Calculations on the Pt(i) defect in rhombohedral yttrium oxyfluoride (with the pure elements as reservoirs) with r2SCAN with HSE06 band edges (remark: a lower state may be missing; not checked against measurements) yield a defect formation enthalpy with the Fermi energy at midgap of 5.78 eV and a lowest-formation-energy charge state at midgap of 0.00 e.
Calculations on the Ni(i) defect in B-niobia (with the pure elements as reservoirs) with rev-vdW-DF2 with HSE06 band edges (remark: a lower state may be missing; not checked against measurements) yield a defect formation enthalpy with the Fermi energy at midgap of -0.78 eV and a lowest-formation-energy charge state at midgap of 2 e.
With r2SCAN+rVV10 with HSE06 band edges, we obtain for the Au(Mg) defect in MgZnSe2 (P-4m2) (an ordered alloy, with the pure elements as reservoirs) (remark: not checked against measurements) a defect formation enthalpy with the Fermi energy at midgap of 3.78 eV and a lowest-formation-energy charge state at midgap of -1 e.
Calculations on the N(i) defect in Ga3AlP4 (P-43m) (an ordered alloy, with the pure elements as reservoirs) with rev-vdW-DF2 with HSE06 band edges (remark: a lower state may be missing; not checked against measurements) yield a defect formation enthalpy with the Fermi energy at midgap of 2.07 eV and a lowest-formation-energy charge state at midgap of -1 e.
Calculations on the Li(i) defect in tetragonal perovskite barium titanium oxide (with the pure elements as reservoirs) with rev-vdW-DF2 with HSE06 band edges (remark: the perfect host is probably unstable at 0 K; a lower state may be missing; not checked against measurements) yield a defect formation enthalpy with the Fermi energy at midgap of -0.85 eV and a lowest-formation-energy charge state at midgap of 1 e.
With r2SCAN with HSE06 band edges, we obtain for a vanadium dopant on an Y site in yttrium aluminum garnet (Y3Al5O12) (with the pure elements as reservoirs) (remark: not checked against measurements) a defect formation enthalpy with the Fermi energy at midgap of 4.50 eV and a lowest-formation-energy charge state at midgap of 0.00 e.
With r2SCAN with HSE06 band edges, we obtain for the Fe(Zr) defect in PZT 50/50 (Pb2ZrTiO6) (R3m) (with the pure elements as reservoirs) (remark: not checked against measurements) a defect formation enthalpy with the Fermi energy at midgap of 6.12 eV and a lowest-formation-energy charge state at midgap of -1 e.
Calculations on the Ga(Zn) defect in zinc-blende ZnS (F-43m) (with the pure elements as reservoirs) with HSE06 (remark: not checked against measurements) yield a defect formation enthalpy with the Fermi energy at midgap of 0.44 eV, a lowest-formation-energy charge state at midgap of 1 e and an energy of formation for net charge +1 with the electron chemical potential at the VBM of -1.25 eV.